{"compound": "amorphous InGaZnO4 quenched at 3 K/ps", "system": "O atom (bonded to 2 In and 1 Zn; 3.45 Å from the defect) at an O vacancy (charge +2; the missing O was bonded to 1 In, 1 Ga and 2 Zn; nearest metals Zn at 2.1 Å, Zn at 2.3 Å, In at 2.5 Å, Zn at 3.0 Å and Ga at 3.1 Å)", "method": "DFT (r2SCAN)", "remark": "such values missed their lab check; a learned potential made the glass; includes a lasting rearrangement of the glass", "quadrupole coupling C_Q of ¹⁷O [MHz]": 4.94, "field-gradient asymmetry η": 0.33}